Calculated properties

crystal	symmetry	system	functional	remark	result
ZrTiSi2	Pmn21	(010) surface, 13.4 Å film	DFT-PBE	doubtful: it includes the strain energy of another functional's geometry	γ_surf 2.4 J m-2
chalcopyrite MgSiAs2	I-42d	neutral magnesium-on-silicon antisite defect (Mg_Si), 32-atom cell	SCAN	-	largest local spin magnetic moment μ_spin 0.138 Bohr magnetons
CdZnSSe	P3m1	(11-20) surface, 8.1 Å film	DFT-PBEsol	-	γ_surf 0.4 J m-2
rhombohedral Ti3SnO8	R-3	-	DFT-r2SCAN	doubtful: it includes the strain energy of another functional's geometry	excess enthalpy over a mechanical mixture of Pa-3 SnO2 and Pa-3 TiO2 4.800 meV atom⁻¹